Calculated properties

RuCo3 in Cmmm; MACE-MPA-0 (machine-learned potential); formation energy 0.2 eV per atom
GeSi3 in P-4m2, +2% biaxial strain in the (100) plane, other dimensions held; DFT (PBEsol); average nearest-neighbour interatomic distance 2.394 Å; shortest center-to-vertex distance in the Si coordination polyhedron 2.381 Å; maximum first-shell Si–neighbour separation r_max 2.431 Å
zirconium silicate in Cmmm, at 12 GPa; DFT (PBEsol); lowest optical-branch frequency at the BZ center (negative for an imaginary mode) 80.83 1/cm
rock-salt strontium selenide in Fm-3m, +3% biaxial strain in the (001) plane; DFT-LDA; calculated minimum vertical band gap 2.553 eV; vs measured: unstrained SrSe (NaCl structure, Fm-3m): smallest direct gap 4.47 eV (2 K, at X)
cubic aluminum nitride in F-43m, -1.6% biaxial strain in the (110) plane; PBE+D3(BJ); mean high-frequency relative permittivity 4.542; long-wavelength index of refraction (isotropic average) 2.131; vs measured: unstrained AlN (P63mc): refractive index 2.15 (at 413.3 nm); unstrained AlN (zinc blende, F-43m): electronic permittivity 4.2
LaTaO4 in P2/c, on the lattice of YTaO4; DFT (PBE); CBM effective mass 1.58 m0
ScVC2 in R-3m; PET-OMat-S (machine-learned potential); lowest optical-branch frequency at the BZ center (negative for an imaginary mode) 169.7 1/cm
AgAl in P-6m2; EAM (force field) (remark: doubtful: it relaxed to a cell whose proportions differ from the given one's by over 8%); lowest optical-branch frequency at the BZ center (negative for an imaginary mode) 93.22 1/cm